DFT results

Crystal; Space group; Functional; Volume per atom [Å³ per atom]
ZrIn₃; I4/mmm, no. 139; r2SCAN+D3(BJ)-ATM; 22